murashkoite (iron monophosphide), -3% (010) biaxial strain by DFT-PBEsol => net magnetic moment μ 0.0 μB per atom